Computed values

Within PBEsol, AgAu3Hg4Te4I4 (Pm) (remark: doubtful: the cell and its end members may not have kept one structure) is found to have a mixing energy relative to AgHgTeI and AuHgTeI in the Pmma structure of -6.741 meV/atom.

Within r2SCAN0, AgAuHg2Te2I2 (Pmc21) (remark: doubtful: it includes the strain energy of another functional's geometry) is found to have a mixing energy relative to AgHgTeI and AuHgTeI in the Pmma structure of -3.918 meV/atom.